Simulation summary

- NP-LaPdSn, structure optimized with r2SCAN, axes chosen so that c > a > b: hybrid DFT (HSE06) ballistic conductance per area (across the (111) plane) 0.393 ×10¹⁵ S/m²
- BaOs2P2 in I4/mmm, after r2SCAN structural relaxation: LAK ballistic conductance per area (across the (001) plane) 0.158 ×10¹⁵ S/m², ballistic conductance per area (across the (100) plane) 0.372 ×10¹⁵ S/m², ballistic conductance per area (across the (110) plane) 0.359 ×10¹⁵ S/m², ballistic conductance per area (across the (101) plane) 0.358 ×10¹⁵ S/m², ballistic conductance per area (across the (111) plane) 0.352 ×10¹⁵ S/m²
- K4P3 in Cmcm, crystal structure from r²SCAN, cell edges a, b, c in order of increasing length: LAK (remark: without dispersion, so weakly bound layers or chains may lie too far apart) ballistic conductance per area (across the (001) plane) 0.0553 ×10¹⁵ S/m², ballistic conductance per area (across the (100) plane) 0.184 ×10¹⁵ S/m², ballistic conductance per area (across the (010) plane) 0.0236 ×10¹⁵ S/m², ballistic conductance per area (across the (110) plane) 0.168 ×10¹⁵ S/m², ballistic conductance per area (across the (101) plane) 0.174 ×10¹⁵ S/m², ballistic conductance per area (across the (011) plane) 0.0373 ×10¹⁵ S/m²
- Lu3NiGa5 in P-62m, after r2SCAN structural relaxation: r2SCAN with spin–orbit coupling ballistic conductance per area (across the (0001) plane) 0.261 ×10¹⁵ S/m², ballistic conductance per area (across the (10-10) plane) 0.247 ×10¹⁵ S/m², ballistic conductance per area (across the (11-20) plane) 0.242 ×10¹⁵ S/m², ballistic conductance per area (across the (10-11) plane) 0.274 ×10¹⁵ S/m²
- Cr3Si-type Nb3Rh, after r2SCAN structural relaxation: DFT (r2SCAN) ballistic conductance per area (across the (001) plane) 0.486 ×10¹⁵ S/m², ballistic conductance per area (across the (110) plane) 0.501 ×10¹⁵ S/m², ballistic conductance per area (across the (111) plane) 0.525 ×10¹⁵ S/m²
- ZrNiGa in P-62m, after r2SCAN structural relaxation: DFT-PBEsol ballistic conductance per area (across the (0001) plane) 0.570 ×10¹⁵ S/m², ballistic conductance per area (across the (10-10) plane) 0.102 ×10¹⁵ S/m², ballistic conductance per area (across the (11-20) plane) 0.103 ×10¹⁵ S/m², ballistic conductance per area (across the (10-11) plane) 0.494 ×10¹⁵ S/m²
- β-Ta2H in C222, r2SCAN structure, axes a < b < c: r2SCAN with spin–orbit coupling ballistic conductance per area (across the (111) plane) 0.826 ×10¹⁵ S/m²
- BaPb in Cmcm, r2SCAN structure, axes c < a < b: DFT-PBEsol ballistic conductance per area (across the (111) plane) 0.178 ×10¹⁵ S/m²